Simulation summary

Compound  Space group  Theory  ρλ along the worst axis [×10⁻¹⁶ Ω m²]
YAl8  I4/mmm  r2SCAN  11.7
NbNiAs  Pnma  r2SCAN  51.8
Zr2CO  R-3m  r2SCAN  29.2
Y4Bi2PTe  P2/m  r²SCAN+rVV10  30.6
Sr4Au3Ge  Pmm2  r2SCAN  41.6
YAg4Zn  C2/m  r2SCAN  25.7
Ba2Au6ZnGa  R-3m  r2SCAN  28.8
ZrBeGe  P6_3/mmc  r2SCAN  49.1
Sc6As2S  C2/m  r2SCAN  75.1
LaIr  Cmcm  r2SCAN  104
Ca2Ir2Zn3Al  Cm  r2SCAN  33.9
ScTiNi2H6  Amm2  r2SCAN  22.5